| crystal | space group | case | method | remark | result |
|---|---|---|---|---|---|
| Cl on the Co site at the Σ11 (113)[1-10] symmetric tilt grain boundary in fluorite CoSi2 | - | 0.94 nm² per solute atom | PBEsol | not checked against measurements; the solute relaxes over 1 Å off that site | E_seg,min (from a substitutional site in bulk CoSi2, negative if bound) -0.67 eV |
| monoclinic (P21/c) ZrO2 with La on 3.12% and Sc on 3.12% of cation sites and compensating vacancies on 1.56% of O sites | - | no applied stress, one SQS realization with cell contents Zr30LaScO63 | r2SCAN+rVV10 | - | Q_Bader(La), mean 2.13 e; Q_Bader(Zr), mean 2.68 e; Q_Bader(Sc), mean 2.13 e; Q_Bader(O), mean -1.34 e |
| bare Co(0001) | - | F atom (bonded to 3 Co of the surface) of adsorbed atomic F, coverage 1.19 per nm² | r2SCAN ΔSCF on r2SCAN+rVV10 geometries | not checked against measurements | F 1s BE shift (after adding the work function of the surface without adsorbates, reference: F attached to H in HF vapor) -5.52 eV; F 1s BE shift, initial-state part (adsorbate-free surface WF added, reference: F bonded to H in gas-phase HF) 0.18 eV; F 1s BE shift due to final-state effects, referenced to F bound to H in HF vapor (WF of the adsorbate-free surface added to the BE) -5.70 eV |
| (Mg, Ge)-codoped w-GaN with Mg on 16.7% and Ge on 16.7% of cation sites | - | stress-free, single Ga32Mg8Ge8N48 special quasirandom structure, collective polarization reversal through the hexagonal-BN-like intermediate | r2SCAN+rVV10 | - | volume per cation at the transition state 22.12 Å^3; c/a ratio at the transition state 1.367; computed electronic band gap (at the transition state) 1.43 eV |
| the reaction Al(C2H5)2(Cp)* → Al(C2H5)(Cp)* + C2H5* on Al/Ru-terminated RuAl(110) | - | - | harmonic transition-state theory on r2SCAN+rVV10//rev-vdW-DF2 | the same calculation in rev-vdW-DF2 missed its lab check on barriers; the slab's lower magnetic state isn't used | log10 of the reaction probability per gas-surface collision at 300 °C 0.0 |
| a-InGaZnO4 (cooling rate 3 K/ps) | - | Zn atom (bonded to 4 O; 2.72 Å from the defect) at an O vacancy with one H 3.7 Å away (charge -1; as H on metal; the missing O was bonded to 1 In, 1 Ga and 2 Zn; the metals nearest to the vacant site are Ga at 1.2 Å, Ga at 1.7 Å, Ga at 2.8 Å, Zn at 3.0 Å and In at 3.3 Å) | r2SCAN | not checked against measurements; a learned potential made the glass; it may ionize in a larger cell; metals trap two of the electrons, and in HSE06 such forms are almost never as stable as charge +1; without the cell's charged background, about 0.2 eV higher per unit of positive charge; with the core hole its sign may differ | initial-state zinc 1s core-electron binding energy minus its mean value in the film without defects 0.36 eV; ΔEB(Zn 1s, initial state) with respect to the same site in the defect-free cell 0.14 eV |
| wurtzite gallium nitride | - | pair made of P at the N position and P at the N position (PN–PN), charge 0, Cs symmetry, local vibrational mode: the highest of 4, mainly a stretch of Ga-P, in a phonon gap | PBEsol at r2SCAN's lattice | its lab check passed, but had no case like this | vibrational frequency in the harmonic approximation 480 1/cm |
| 4H-silicon carbide | - | pair made of a H interstitial and vanadium at the Si position, 4H polytype, charge 0, spin 1, on the quasi-cubic site of Si, about Cs symmetry, nucleus: Si with 4 C at 1.84 to 1.89 Å, 3.12 Å from the atom with the most spin, mean of 2 alike | DD-PBE0 on HSE06 geometries | - | Voronoi spin population of the atom 0.007 electrons |
| Ge monomer on Pt(100) | - | - | RPBE | the same calculation in r2SCAN+rVV10 missed its lab check on barriers | Ea for hopping along the fast-diffusion direction 0.884 eV |
| amorphous form of Ga2O3 | - | Ga atom (bonded to 4 O; to 5 O without the defect; 2.05 Å from the defect) at an O vacancy (charge 0; the missing O was bonded to 3 Ga; nearest metals Ga at 1.6 Å, Ga at 1.8 Å, Ga at 2.1 Å, Ga at 3.1 Å and Ga at 3.3 Å) | r2SCAN | not checked against measurements; a learned potential made the glass; with the core hole its sign may differ | initial-state gallium 1s core-electron binding energy minus its mean value in the film without defects 0.31 eV; ΔEB(Ga 1s, initial state) with respect to the same site in the defect-free cell 0.52 eV |
| amorphous In-Ga-Zn-O (In:Ga:Zn = 3:2:1) | - | In atom (bonded to 6 O; 3.37 Å from the defect) at an O vacancy with one H 2.0 Å away (charge -1; as H on metal; the missing O was bonded to 3 In and 1 Ga; the metals nearest to the vacant site are Ga at 1.8 Å, In at 1.8 Å, In at 2.2 Å, In at 2.4 Å and Ga at 3.8 Å) | HSE06 on r2SCAN geometries | such values missed their lab check, which had only other elements; a learned potential made the glass; it may ionize in a larger cell; metals trap two of the electrons, and in HSE06 such forms are almost never as stable as charge +1; the sign means little, as η is near 1 | C_Q (e²qQ/h) of ¹¹⁵In -143 MHz |
| gaseous SbMe2(tBu) | - | name: (tert-butyl)dimethylantimony | PBE0-D3(BJ)//ωB97X-D3(BJ) | not checked against measurements | ionization energy without geometry relaxation 7.90 eV; adiabatic IP 7.43 eV |
| cyclo[C(CH2CH3)(O)CHCCCH]* → CH3CH2C(O)CHCCCH* on Ir(100) | - | - | harmonic transition-state theory on rev-vdW-DF2 | this method missed its lab check on barriers | log10 of the forward rate constant in s⁻¹ at 200 °C 3.6; log10 of the forward rate constant in s⁻¹ at 300 °C 5.4; log10 of the forward rate constant in s⁻¹ at 400 °C 6.6; lg(k_rev/s⁻¹) at 300 °C 0.4 |
| hydroxylated rutile SnO2(110), with 4.7 terminal OH and 4.7 bridging OH per nm² | - | ordered monolayer of the aminosilane C12H29NSi (O-H* + R-SiMe2(NMe2) → O-SiMe2R* + HNMe2, R = octyl), areal density 2.33 nm⁻², 1-molecule supercell | r2SCAN+rVV10 on rev-vdW-DF2 geometries | not checked against measurements; sensitive to the slab's thickness | energy of reaction per attached molecule starting from the unfunctionalised substrate and the gas (negative if downhill) -1.21 eV |
| cubic Y2O3 | Ia-3 | Al on Y's site next to Al on Y's site, charge -1, spin 1/2, on the Y site with 6 O at a mean 2.28 Å and the Y site with 6 O at a mean 2.28 Å, about C1 symmetry, nucleus: Y with 6 O at 2.21 to 2.41 Å, with the most spin | PBEsol on HSE06 geometries | - | Voronoi spin population of the atom 0.177 electrons |
| AbC/AbC-stacked ZrSSe over SnSe2 (Se, Zr and S planes from the bottom up) | - | sites labeled bottom to top, uppercase for anions and lowercase for cations, strained to the same lattice parameter | HSE06 on r2SCAN+rVV10 geometries | not checked against measurements | E_VBM − E_vac(top) at 0.22 of the way from Γ to M -6.355 eV; layer-projected weight of the valence band maximum (VBM) on layer 1 from the bottom 99 %; layer-projected weight of the valence band maximum (VBM) on layer 2 from the bottom 1 %; M-valley conduction band edge Ec relative to the vacuum level on the upper side -5.018 eV; layer 1 contribution to the CBM (layers counted from the bottom) 47 %; layer 2 contribution to the CBM (layers counted from the bottom) 53 % |